{"formula": "bare Ru(0001)", "case": "gain peak (mostly the C-O stretch of CO bonded to Ru) in the infrared difference spectrum (after less before, reacting groups only, field normal to the surface, 20 cm-1 line width) of the step W(CO)6 → W(CO)5* + CO*, 1.0 nm² cell", "xc": "r²SCAN+rVV10", "remark": "not checked against measurements; the product may have lower forms", "infrared intensity per cell of a single line as high as the gain peak [km/mol]": 11}
{"formula": "clean Si(100)-p(2×2) with buckled dimers", "case": "gain peak (mostly the C-H stretch of CH3 bonded to N) in the infrared difference spectrum (after less before, reacting groups only, field normal to the surface, 20 cm-1 line width) of the step HfCp(NMe2)3 → Hf(C5H5)(NMe2)2* + NMe2*, 1.2 nm² per periodic cell", "xc": "r²SCAN+rVV10", "remark": "not checked against measurements; the product may have lower forms", "infrared intensity per cell of a single line as high as the gain peak [km/mol]": 27}
{"formula": "α-cristobalite SiO₂(101) slab bearing 4.9 single silanols (≡Si-OH) per square nanometer of surface", "case": "gain peak (mostly the umbrella of CH3 bonded to N) in the infrared difference spectrum (after less before, reacting groups only, field normal to the surface, 20 cm-1 line width) of the step O-H* + Mo(NMe2)4 → O-Mo(NMe2)3* + HNMe2, 1.6 nm² per periodic cell", "xc": "r²SCAN+rVV10", "remark": "not checked against measurements; the product may have lower forms", "infrared intensity per cell of a single line as high as the gain peak [km/mol]": 1.4}
{"formula": "clean Cu(111)", "case": "gain peak (mostly the C-H stretch of CH bonded to two C and Ru) in the infrared difference spectrum (after less before, reacting groups only, field normal to the surface, 20 cm-1 line width) of the step RuCp2 → Ru(C5H5)* + C5H5*, 0.9 nm² per periodic cell", "xc": "r²SCAN+rVV10", "remark": "not checked against measurements; the product may have lower forms", "infrared intensity per cell of a single line as high as the gain peak [km/mol]": 1.5}